Calculated properties

Calculations on Sc on Si's site next to a vacancy of C in 4H-SiC (P63mc) (4H polytype, charge 0, spin 1/2, on the hexagonal site of C and the quasi-cubic site of Si, about Cs symmetry, nucleus: Sc with 4 C at 2.13 to 2.91 Å, part of the defect, 2.84 Å from the atom with the most spin) with r²SCAN on HSE06 geometries (remark: transition-metal guests' couplings missed their lab check) yield an a_iso(⁴⁵Sc) of 23.8 MHz and an anisotropic hyperfine constant b of ⁴⁵Sc (A∥ = a + 2b) of 12.9 MHz.